DFT results

crystal	space group	method	magnetization M [Bohr magnetons per atom]
ThCr2Si2-type LaCo2Si2	I4/mmm	r2SCAN meta-GGA	0.00
hexagonal InGaO3	P63/mmc	r2SCAN+rVV10	0.00
orthorhombic indium oxide hydroxide	Pmn2_1	r2SCAN meta-GGA	0.00
monoclinic Co3O2F4	P2_1/c	r2SCAN+U	0.00